DFT results

Q: What does HSE06-D3(BJ)//r2SCAN+rVV10 give for the etch step (*N)2(*NH)SiBr + HCl(g) → (*N)2(*NH)SiCl + HBr(g) (HCl replacing Br) on β-Si3N4(0001) slab capped with 6.0 NH2/nm² and 6.0 NH/nm² (A_cell = 1.50 nm²)?
A: The calculated electronic gap of the starting thin slab model, counting surface states is 4.42 eV, the pre-reaction highest occupied energy level of the slab with respect to vacuum is -5.16 eV, the lowest unoccupied level of the slab relative to the vacuum level before reaction is -0.74 eV, the calculated band gap Eg of the thin slab after reaction (surface states included, any gas-phase product removed) is 4.36 eV, the slab HOMO energy vs. vacuum after reaction, with any gas-phase product removed is -5.13 eV and the position of the slab's lowest empty electronic level after the step and loss of any gaseous product (vacuum level set to zero) is -0.77 eV.